Simulation summary

When a surface Zn atom (bonded to 3 S, and to S of the adsorbate; 0.2 Å below the adsorbate-free surface's top heavy atom) beside intact adsorbed EtSH on bare zinc-blende ZnS(110) (coverage 0.82 per nm²) is calculated with r2SCAN+rVV10, the length of the shortest zinc–sulfur bond is 2.30 Å, the longest Zn–S bond length is 2.34 Å and the Zn(surface)-S(adsorbate) bond distance is 2.45 Å.